DFT results

crystal & symmetry & case & method & quadrupole coupling eQVzz/h of ¹⁴N [MHz] & net spin on the atom (in its Voronoi cell) [electrons] \\
\hline
wurtzite AlN & #186 & Be–vacancy defect pair (Be$_\text{Al}$–v$_\text{N}$), charge +1, spin 1/2, about Cs symmetry, nucleus: N with 4 Al at 1.83 to 1.93 Å, 3.13 Å from the atom with the most spin, mean of 2 alike & r2SCAN on HSE06 geometries & 0.43 & 0.029 \\